Crystal & Case & Method & Remark & Result \\
\hline
amorphous SiO2 with 4.1 Si-CH3 per nm² & etch step (*O)2Si(CH3)2 + HF(g) + HF(g) → (*O)2SiF(CH3) + CH4(g) + HF(g) (HF replacing CH3, with a second HF as the proton's relay), at the Si that starts bonded to O at 1.64, O at 1.65, C at 1.84 and C at 1.85 Å, whose 1.85 Å bond breaks, 1.45 nm² cell & HSE06-D3(BJ)//r2SCAN+rVV10 & r2SCAN+rVV10 missed its lab check on barriers; may include the release of crowding strain; one patch of a glass that a learned potential made; one site of one small amorphous model & activation barrier (from the adsorbed state) 2.18 eV; transition-state energy (relative to the separated reactants) 1.34 eV; reverse barrier (from the adsorbed products) 3.36 eV \\
clean MgO(100) surface & etch step SF4(g) → F (on 1 Mg) + SF3 (on 2 Mg and 1 O) (SF4 breaking its S-F bond), 1.41 nm² slab model & RPBE//r2SCAN+rVV10 & not checked against measurements; a barrierless path may exist; the path starts from an adduct; the saddle covers only a later part of the step & activation barrier (from the adsorbed state) 0.54 eV; transition-state energy (relative to the separated reactants) 0.17 eV \\
fluorinated α-Al₂O₃(0001) with 15.3 F/nm² & ligand transfer F* + GeCl4 → Cl* + GeFCl3, which hands Cl to a top Al atom (originally bonded to 3 O and 3 F), A = 1.37 nm² per surface cell & RPBE//r2SCAN+rVV10 & r2SCAN+rVV10 missed its lab check on barriers; a lower path may exist; a surface atom is also pulled from its site & activation barrier (from the adsorbed state) 3.58 eV; transition-state energy (relative to the separated reactants) 3.74 eV; reverse barrier (from the adsorbed products) 1.52 eV; overall barrier (largest rise from any state to a later one, desorption included) 3.74 eV \\
Si(100)(2×1)-F, one F atop each dimer atom & etch step (*Ge)SiF3 + *Ge-F → *Ge + *Ge + SiF4(g) (SiF4 leaving, with a neighbour's F; once the site has reacted with 2 F2; Ge in place of three of the site's Si neighbours), A = 1.18 nm² per surface cell & rev-vdW-DF2//r2SCAN+rVV10 & r2SCAN+rVV10 missed its lab check on barriers & activation barrier 0.50 eV; reverse barrier (from the adsorbed products) 1.25 eV \\
bare (001) face of beta-phase Mo₂N & etch step HBr(g) → Br (on 2 Mo) + H (on 1 N) (HBr splitting its H-Br bond, starting over Mo and N), A = 1.44 nm² per surface cell & r2SCAN+rVV10 & not checked against measurements; r2SCAN+rVV10's magnetism here may be an artefact; the surface is metastable, as it has a lower form & activation barrier (from the adsorbed state) 0.02 eV; transition-state energy (relative to the separated reactants) -0.49 eV; reverse barrier 1.53 eV; overall barrier (largest rise from any state to a later one) 0.02 eV \\
fluorine-terminated m-HfO₂(1̄11) with a F surface density of 18.3 nm⁻² & ligand transfer F* + Hhfac → hfac* + HF, which hands hfac to a top Hf atom (originally bonded to 5 F and 3 O), A = 1.31 nm² per surface cell & RPBE//r2SCAN+rVV10 & r2SCAN+rVV10 missed its lab check on barriers; the barrier may be largely the molecule's release from another site; the starting site has a lower form; the surface is metastable, as it has a lower form & activation barrier (from the adsorbed state) 1.29 eV; transition-state energy (relative to the separated reactants) 2.02 eV; reverse barrier (from an intermediate) 1.21 eV \\
bare W(110) surface & reaction Hhfac → C5HF6O2* + H* (by C-H scission; Hhfac = hexafluoroacetylacetone (enol)), slab cell with a surface area of 1.13 nm² & RPBE//r2SCAN+rVV10 & r2SCAN+rVV10 missed its lab check on barriers & activation barrier (from the adsorbed state) 1.10 eV; transition-state energy (relative to the separated reactants) -0.02 eV \\
β-Si3N4(0001) with 6.0 OH and 6.0 NH per nm² & reaction O-H* + Hf(MeCp)2Me2 → O-Hf(MeCp)Me2* + MeCpH (Hf(MeCp)2Me2 = dimethylbis(methylcyclopentadienyl)hafnium), 1.50 nm² cell & rev-vdW-DF2//r2SCAN+rVV10 & r2SCAN+rVV10 missed its lab check on barriers; a lower path may exist; the slab has a lower form & activation barrier (from the adsorbed state) 1.61 eV; transition-state energy (relative to the separated reactants) 0.96 eV \\
bare Mo(110) surface & reaction F* + H* → HF (ligand's removal by adsorbed hydrogen; following HF → F* + H*), lateral cell area of 1.12 nm² & r2SCAN+rVV10 & not checked against measurements & activation barrier 2.00 eV; reverse barrier (from the adsorbed products) 0.12 eV; overall barrier (largest rise from any state to a later one, desorption included) 2.30 eV \\
clean GaAs(001) with the β2(2×4) reconstruction & reaction Ga(CH3)3(g) → Ga(CH3)2* + CH3* (dissociative adsorption) at the two atoms of one dimer (bare As and bare As), top dimer, 2.55 nm² surface cell & RPBE//r2SCAN+rVV10 & r2SCAN+rVV10 missed its lab check on barriers; a barrierless path may exist & activation barrier (from the adsorbed state) 1.41 eV; transition-state energy (relative to the separated reactants) 1.60 eV; reverse barrier 1.77 eV; overall barrier (largest rise from any state to a later one) 1.60 eV \\
2×1-reconstructed Ge(100) with each dimer atom terminated by one H & reaction Ge-H* + MoO2Cl2 → Ge-MoO2Cl* + HCl (ligand exchange on a hydrogen-ended surface), lateral cell area of 1.28 nm² & r2SCAN+rVV10 & not checked against measurements & activation barrier (from the adsorbed state) 1.11 eV; transition-state energy (relative to the separated reactants) 0.64 eV; reverse barrier (from the adsorbed products) 0.45 eV; overall barrier (largest rise from any state to a later one, desorption included) 1.11 eV \\
bare Cu(111) surface & reaction IiPr → C9H15N2* + H* (by C-H scission; IiPr = 1,3-diisopropylimidazol-2-ylidene), slab cell with a surface area of 1.48 nm² & rev-vdW-DF2//r2SCAN+rVV10 & r2SCAN+rVV10 missed its lab check on barriers & activation barrier (from the adsorbed state) 1.45 eV; transition-state energy (relative to the separated reactants) -0.49 eV \\
hydroxylated monoclinic ZrO2(-111), with 4.5 bridging OH per nm², carrying the product of O-H* + RuCp2 → O-Ru(C5H5)* + CpH & reaction Ru(C5H5)* + H2 → RuH* + CpH, slab cell with a surface area of 1.33 nm² & HSE06-D3(BJ)//r2SCAN+rVV10 & not checked against measurements; a lower path may exist; the precursor's own reaction is doubtful & activation barrier (from the adsorbed state) 2.16 eV; transition-state energy (relative to the separated reactants) 2.06 eV \\
clean TiN(100) & reaction iPrOH → C3H7O* + H* (by C-H scission, with the H going to the surface's N; iPrOH = isopropanol), slab cell with a surface area of 1.16 nm² & r2SCAN+rVV10 & this method missed its lab check on barriers; its electronic state is in doubt & activation barrier (from the adsorbed state) 1.25 eV; transition-state energy (relative to the separated reactants) 0.30 eV \\
HfF₄(100) + 1 HfF₄ unit & ligand transfer F* + HCl → Cl* + HF, which hands Cl to the added Hf atom (originally bonded to 6 F), A = 1.52 nm² per surface cell & r2SCAN+rVV10 & this method missed its lab check on barriers & activation barrier (from the adsorbed state) 0.41 eV; transition-state energy (relative to the separated reactants) -0.21 eV; reverse barrier (from the adsorbed products) 0.12 eV; overall barrier (largest rise from any state to a later one, desorption included) 0.87 eV \\
amorphous TiO2 with 4.1 OH per nm², carrying the product of O-H* + Ru(tmm)(CO)3 → O-Ru(CO)3(tmm·H)* & reaction Ru(CO)3(tmm·H)* + H2 → RuH(CO)3(tmm·H)* + H* (with that H on an atom that held the fragment, and then RuC7H8O3 leaves to the gas), 1.46 nm² cell & ωB97M-V//r2SCAN+rVV10 & not checked against measurements; a lower path may exist; one patch of a glass that a learned potential made & activation barrier (from the adsorbed state) 1.17 eV; transition-state energy (relative to the separated reactants) 1.05 eV \\